Computed values

La2 Nb1 O5 (space group I4/m) by r²SCAN => ΔH_f -3.4 eV atom⁻¹